First-principles data

With LDA, we obtain for a (001) slab of RhSbS (P2_13) (12.0 Å film) (remark: doubtful: it includes the strain energy of another functional's geometry) a γ_surf of 1.28 J m-2.